First-principles data

Calculations on Pb2MgGeSe3S (space group Pmm2, orthorhombic) with MN15 (remark: doubtful: it includes the strain energy of another functional's geometry) yield a ΔH_mix relative to Pb2MgGeS4 (Pmm2) and Pb2MgGeSe4 (Pmm2) of 2.416 meV/atom.
With hybrid DFT (HSE06), we obtain for the (001) facet of In2SnO5 (space group Cmcm, orthorhombic) (d_slab = 5.2 Å) an E_surf of 1.3 J m⁻².
Calculations on a substitutional antimony impurity at the zirconium site (SbZr) in ZrS2 (space group P6_3mc, hexagonal) (1 of 8 replaced) with HSE06+D3(BJ) yield a calculated HOMO-LUMO energy gap ΔEHL of 0.000 eV.
Calculations on a neutral Y-on-Zn antisite in LaYRu2Zn (space group Imm2) (30-atom cell, from the pure elements) with r2SCAN+SOC (remark: doubtful: it includes the strain energy of another functional's geometry) yield a formation enthalpy of 0.5 eV.
Calculations on a substitutional gold impurity at the palladium site (AuPd) in La2PdAgSb4 (space group P-4m2, tetragonal) (1 of 4 replaced) with DFT (r2SCAN) yield an energy of substitution of 0.2 eV.
With MACE-MPA-0 (machine-learned potential), we obtain for ordered Mg0.2Zn0.8S0.8Se0.2 (space group Imm2, orthorhombic) (remark: without LO-TO splitting) a maximum zone-center phonon frequency (no LO-TO splitting) of 369 1/cm.
Calculations on the (010) surface of Cd5S3Se2 (space group Cm) (8.4 Å film) with DFT (PBEsol) yield a VBM depth below vacuum of 5.9 eV.
With hybrid DFT (HSE06), we obtain for the (11-20) facet of CaTlSbCl6 (space group P312, trigonal) (d_slab = 3.5 Å) a VBM depth below vacuum of 7.2 eV.
With hybrid DFT (HSE06), we obtain for a neutral silver-on-copper antisite (AgCu) in LaAgCuGe2 (space group I-4m2, tetragonal) (25-atom simulation cell) a density of states within about 0.4 eV of the Fermi energy of 0.222 states/eV per atom.
Calculations on the (110) surface of La2AgCu (space group P4/mmm) (10.5 Å film) with DFT (r2SCAN) yield an average nearest-neighbour interatomic distance of 2.992 Å, a film thickness t from the outermost nuclear positions of 8.092 Å and a minimum atomic pair distance r_min of 2.929 Å.
With DFT (PBEsol), we obtain for a substitutional cadmium impurity at the indium site (CdIn) in In3Te4 (space group P-43m, cubic) (1 of 12 replaced) a density of states within about 0.4 eV of the Fermi energy of 0.400 states/eV per atom.
Calculations on Ag substituting for Cu (site 1 of 2) in Cu2InAlO4 (space group Pmma) (1 in 8) with DFT (PBEsol) yield an energy of substitution of 0.5 eV.